r2SCAN on r2SCAN+rVV10 geometries predicts that a surface Hf atom (bonded to 6 O and N, and to F of the adsorbate; 1.5 Å below the adsorbate-free surface's top heavy atom) beside intact adsorbed BF3 on monoclinic HfO2(001) after amination, with bridge-bonded NH2 at 3.8 nm⁻² and bridge-bonded OH at 3.8 nm⁻² (adsorption density 0.95 nm⁻²) (remark: the surface is metastable, as it has a lower form) has a Bader charge of Hf (ground state) of 2.66 e and a Bader charge of Hf (with the core hole, counting its charge) of 2.79 e.